Computed values

Within DFT (r2SCAN), a Li atom occupying a Zn lattice site (next to 4 Ta and 8 Zn) in TaCuZn$_2$ intermetallic (P4mm) (1 in 16) is found to have a density of states within about 0.4 eV of the Fermi energy of 0.412 states/eV per atom.
Within rev-vdW-DF2, the niobium tungsten sulfide Nb$_3$WS$_8$ (Cm) is found to have a density of states within about 0.4 eV of the Fermi energy of 0.564 states/eV per atom.
Mn$_2$Ag$_2$AsS$_6$ (C2/m) was studied in hybrid DFT (HSE06) (remark: not the ground state), where its density of states within about 0.4 eV of the Fermi energy equals 0.201 states/eV per atom, its spin polarization P close to the Fermi level equals 98.42 % and its maximum spin magnetic moment on a single atom equals 3.537 Bohr magnetons.
A neutral O-site vacancy (6-fold site) in sodium neptunium oxide Na$_4$NpO$_5$ (I4/m) (30-atom cell) was studied in DFT-PBEsol, where its M$_{tot}$ per cell equals 3 Bohr magnetons and its maximum spin magnetic moment on a single atom equals 0.958 Bohr magnetons.
A neutral Sn-site vacancy in lanthanum tin chloride La$_5$Sn$_3$Cl (P6$_3$/mcm) (36-atom cell) was studied in HISS (remark: doubtful: the average over energy may be far from the value at the Fermi level itself, and can even change the other way), where its density of states within about 0.4 eV of the Fermi energy equals 0.663 states/eV per atom.
Within DFT (r2SCAN), a Sc atom occupying an Al lattice site in L10 titanium monoaluminide (1 in 16) is found to have a density of states within about 0.4 eV of the Fermi energy of 0.874 states/eV per atom.
Within hybrid DFT (HSE06), the (100) facet of CaAuBi$_2$ intermetallic (I4/mmm) (9.4 Å film) (remark: doubtful: it includes the strain energy of another functional's geometry) is found to have a surface energy of 0.48 J/m².
An isolated sheet of magnesium nickel bromide Mg$_2$NiBr$_6$ (C2/m) (1 layer) was studied in HSE06+D3, where its electron affinity equals 4.14 eV.
Within HSE06+D3, a neutral Se-site vacancy (site 1 of 5) in WMo$_3$S$_3$Se$_5$ (P1) (24-atom cell) is found to have an average outward displacement of the defect's nearest neighbors of -0.048 Å and a maximum host-atom displacement Δr$_{max}$ of 0.060 Å.
Within DFT-PBEsol, Sc$_5$Sb$_4$Te (I4/m) is found to have a density of states within about 0.4 eV of the Fermi energy of 0.310 states/eV per atom.
The (010) facet of Sc$_6$Se$_5$S (C2/m) (5.7 Å film) was studied in DFT-PBEsol, where its density of states within about 0.2 eV of the Fermi energy equals 0.584 states/eV per atom.
Within PET-MAD-S 1.6 (machine-learned potential), an In atom occupying a Mg lattice site in Mg$_2$YPt$_9$ intermetallic (P4/mmm) (1 in 4) is found to have a substitutional energy of 0.68 eV.